Task: estimate the r2SCAN+SOC result for TiRuIrGa (F-43m) (remark: The undoped crystal's own electrons and holes change the coefficient by 10 μV/K or more up to 10¹⁹ per cm³ at 300 K, up to 10²⁰ at 600 K and up to 10²⁰ at 900 K, and the second set's often at heavier doping and lower temperature too. Those values hang on the gap, and on giving electrons and holes the same relaxation time. HSE06 gives these bands a gap of 0.52 eV).
Answer: intrinsic carrier concentration at 300 K 1e+19 cm⁻³, intrinsic carrier concentration at 600 K 4.7e+19 cm⁻³ and intrinsic carrier concentration at 900 K 1.1e+20 cm⁻³

Q: What does r2SCAN+SOC give for Pb3O4 (P42/mbc)?
A: The intrinsic carrier concentration at 900 K is 1.3e+16 cm⁻³.